Calculated properties

r²SCAN predicts that Ca3CdO4 (Pmmm, #47) ((001) in-plane biaxial strain of -0.5%) has a minimum optical phonon frequency ω_min at the Γ point (imaginary modes negative) of 110.8 cm-1, a one-third of the trace of the high-frequency dielectric tensor of 3.928 and a direction-averaged n(0) of 1.982.

Measurements on ZnAl2Se4 (I-4) find a bulk modulus of 43.7 GPa (defect chalcopyrite, second-order Birch-Murnaghan fit, high-pressure X-ray diffraction). PET-OMAD-S (machine-learned potential) gives zinc aluminum selenide (ZnAl2Se4) (I-4, #82) a compression modulus of 41 GPa.

DFT-LDA gives TaWRu3 (Cmcm) a formation energy from the elements of 0.03 eV per atom.

HSE gives ZrHfTiO (Immm, #71) an electronic density of states near the Fermi level (within about 0.4 eV) of 0.386 states/eV per atom and a max. Γ phonon freq. (computed cell) of 542.9 cm-1.